DFT results

Compound  Symmetry  System  Functional  Remark  Result
Ta2C  P-3m1  interstitial B, under 1 bar each of B2H6 and H2, if no compound forms  r2SCAN+rVV10 on rescaled r2SCAN geometries  not checked against measurements; beyond the dilute limit, so only a formal value  base-10 logarithm of the solid solubility of boron at 100 °C in atoms per matrix atom 2.9; base-10 logarithm of the solid solubility of boron at 400 °C in atoms per matrix atom 3.8; base-10 logarithm of the solid solubility of boron at 800 °C in atoms per matrix atom 4.4
amorphous ternary oxide containing indium and zinc in a mole ratio of 5 to 1  -  In atom (bonded to 6 O; 3.87 Å from the defect) at an O vacancy (charge +2; the missing O was bonded to 3 In; nearest metals In at 1.9 Å, In at 2.0 Å, In at 2.2 Å, In at 3.7 Å and In at 3.9 Å)  r2SCAN  such values missed their lab check, which had only other elements; a learned potential made the glass  ¹¹⁵In quadrupolar coupling constant C_Q -260 MHz; asymmetry parameter of the nuclear quadrupole interaction 0.33
near-interface Si vacancy in HfSiO₄/Si(001)  -  1.8 Å inside the Si from Si/HfSiO₄ interface 1 (top (001) face of Si), site with 4 bonds to Si  HISS  one site in one model; the defect moves or rebonds away from this site; includes a wider rearrangement of the stack; not converged with the cell's size; the same calculation in HSE06 missed its lab check  (0/-2) charge transition level above the Si VBM 1.20 eV
amorphous Ga-Zn oxide (Ga:Zn = 1:1)  -  Zn atom (bonded to 4 O; 3.07 Å from the defect) at interstitial H (charge +1; as a hydroxyl; nearest metals Ga at 2.4 Å, Ga at 2.5 Å, Ga at 2.6 Å, Zn at 2.9 Å and Zn at 3.1 Å)  r2SCAN  such values missed their lab check; a learned potential made the glass; includes a lasting rearrangement of the glass  ⁶⁷Zn quadrupole coupling C_Q (eQV_zz/h) 26.1 MHz; asymmetry parameter of the nuclear quadrupole interaction 0.80
wurtzite ZnO  P63mc  Cu on Zn's site, charge +1, 2 unpaired electrons, no free-carrier scattering, 1e20 defects/cm³, averaged over directions  PBEsol (partly with r2SCAN force constants) + T-matrix and Boltzmann transport  the same calculation in r2SCAN missed its lab check on dopants that give free carriers; leaves out scattering by the defect's spin or reorientation; the change in the bonds probably reaches beyond the atoms calculated; from a small supercell, whose images affect the defect strongly; sensitive to a small gap between the defect's levels  lattice thermal conductivity κ_L at 300 K in the mass-only approximation for defect scattering 46.4 W/(m·K)
zinc-blende SiGe  F-43m  Ag on Si's site, an ordered alloy, net spin 2 μB at charge -1 and 1 μB at charge -2  HISS + one-dimensional multiphonon theory with HSE06 coupling  the spin is unsure; from an extrapolated curve; such values missed their lab check badly, and real capture can be far faster  electron capture cross section by direct multiphonon emission at 300 K for the defect in charge state -1 1.7e-18 cm²
HfB₂  P6/mmm  Ni diffusing interstitially  optB86b-vdW on r2SCAN geometries  not checked against measurements; may not be converged with the cell's size  formation energy of the highest transition state for Ni migration, referenced to bulk Ni 7.95 eV
In-P bond oxidation in an aqueous medium with Br₂ as the oxidizing agent (InP represented by an InCl₂(H₂O)-PH₂ cluster)  -  stepwise oxidative pathway, 1 M etchant, 3 added explicit waters  ωB97M-V/C-PCM//B3LYP-D4  this method missed its lab check; includes the metal's uptake of water; the metal may hold too few waters  G_rel of the reactant complex (RC) at 25 °C, with the infinitely separated reactants set to zero 2.4 kJ mol⁻¹
vacancy-compensated Gd-doped HfO₂ in the antipolar Pbca structure, 6.25% Gd on cation sites, 1.56% V_O on O sites  -  lattice-matched to the polar phase's (111) plane under 0% biaxial strain, own minimum-energy orientation, cation disorder from a single Hf₃₀Gd₂O₆₃ SQS  r2SCAN+rVV10  -  Bader charge of Gd (average) 2.21 e; Bader charge of Hf (average) 2.73 e; Bader charge of O (average) -1.37 e
bare Al(111)  -  Cl atom (bonded to Ta; Cl-Ta 2.43 Å) of intact adsorbed TaCl5, coverage 0.91 per nm²  r2SCAN ΔSCF on r2SCAN+rVV10 geometries  not checked against measurements  ΔE_B(Cl 2p3/2) + Φ(adsorbate-free surface), relative to the average over 5 Cl bonded to Ta in gaseous TaCl₅ -3.75 eV; initial-state part of the Cl 2p3/2 shift (relative to Cl bonded to Ta in gaseous TaCl5, a mean over 5 such atoms, after adding the adsorbate-free surface's work function) -1.27 eV; final-state (screening) part of the Cl 2p3/2 shift (relative to Cl bonded to Ta in gaseous TaCl5, a mean over 5 such atoms, after adding the adsorbate-free surface's work function) -2.48 eV
N-for-Ge substitution near the GeO₂/Ge(001) interface  -  distance from interface 1 into the Ge: 4.0 Å  TASK  one site in one model; shallow levels aren't counted  stable charge q for E_V ≤ E_F ≤ E_C of Ge -1 e
ZB GaAs  -  As-site vacancy complexed with a Be substitutional on Ga, charge -1, spin 1/2, about Cs symmetry, nucleus: Ga with 4 As at 2.45 to 2.46 Å, 4.13 Å from the atom with the most spin, mean of 2 alike  r2SCAN on HSE06 geometries  this charge is never the stable one  spin density integrated over the atom's Voronoi cell 0.028 electrons